| formula | system | method | remark | fraction of the bulk polar displacement present at the slab centre, along the bulk polar direction [%] | magnitude of the in-plane cation off-centering relative to the anions at the slab center [Å] | polar displacement Δz (cation minus anion) in the central layers of the slab, toward the positive surface [Å] |
|---|---|---|---|---|---|---|
| polar o-phase (Pca21) HfO<sub>2</sub> (101) film with 12 layers of metal ions and vacuum on both sides | polar axis: c, adsorbates: none | r²SCAN+rVV10 | not checked against measurements; it may have no barrier to the lower form; only metastable | 58 | 0.165 | 0.071 |
| polar o-phase (Pca21) ZrO<sub>2</sub> (101) film with 8 layers of metal ions and vacuum on both sides | c-axis polarization, per 37 Å² cell: 2 extra OH⁻ on the positive side, 2 extra H⁺ on the negative side | r²SCAN+rVV10 | not checked against measurements; it may have no barrier to the lower form; only metastable | 197 | 0.388 | 0.417 |